We ran r2SCAN on a neutral O vacancy (V_O) in CrSi11O25 [P1, triclinic] and found that its change of the net moment by a vacancy is 2 μB.